DFT results

Y$_{10}$Ge$_3$As$_3$ (P$\bar{6}$2m, no. 189) / r2SCAN / n(Y 4d) per atom summed over filled states 2.1 / mean energy of the filled yttrium 4d states measured from the Fermi level -2.07 eV / n(Ge 4s) per atom summed over filled states 1.4 / mean energy of the filled germanium 4s states measured from the Fermi level -8.59 eV / n(Ge 4p) per atom summed over filled states 3.2 / mean energy of the filled germanium 4p states measured from the Fermi level -2.29 eV